Simulation summary

a 4-layer stack of H-MoTe2 in AbA BcB CbC AcA stacking (sites lettered from the bottom, anions in capitals) was studied in rev-vdW-DF2 with spin-orbit coupling (remark: not checked against measurements), where its CBM weight on layer 1 from the bottom equals 17 %, its CBM weight on layer 2 from the bottom equals 33 %, its CBM weight on layer 3 from the bottom equals 33 % and its CBM weight on layer 4 from the bottom equals 17 %.
Within HSE06 on r²SCAN+rVV10 geometries, a 4-layer stack of BN in Ab Ba Ab Ba stacking (site order: bottom to top, uppercase = anion) (remark: not checked against measurements) is found to have a CBM weight on layer 1 from the bottom of 12 %, a CBM weight on layer 2 from the bottom of 38 %, a CBM weight on layer 3 from the bottom of 38 % and a CBM weight on layer 4 from the bottom of 12 %.
a 4-layer stack of WS2 in AbA BcB CaC BcB stacking (sites lettered from the bottom, anions in capitals) was studied in rev-vdW-DF2 with spin-orbit coupling (remark: not checked against measurements), where its CBM weight on layer 1 from the bottom equals 32 %, its CBM weight on layer 2 from the bottom equals 38 %, its CBM weight on layer 3 from the bottom equals 20 % and its CBM weight on layer 4 from the bottom equals 10 %.
a 4-layer stack of MoSe2 in AbA CaC AbA BaB stacking (sites lettered from the bottom, anions in capitals) was studied in rev-vdW-DF2 with spin-orbit coupling (remark: not checked against measurements), where its CBM weight on layer 1 from the bottom equals 14 %, its CBM weight on layer 2 from the bottom equals 42 %, its CBM weight on layer 3 from the bottom equals 32 % and its CBM weight on layer 4 from the bottom equals 12 %.
Within HSE06 on r²SCAN+rVV10 geometries, a 4-layer stack of InSe in AbbA CaaC AccA CaaC stacking (site order: bottom to top, uppercase = anion) (remark: not checked against measurements) is found to have a CBM weight on layer 1 from the bottom of 20 %, a CBM weight on layer 2 from the bottom of 31 %, a CBM weight on layer 3 from the bottom of 30 % and a CBM weight on layer 4 from the bottom of 19 %.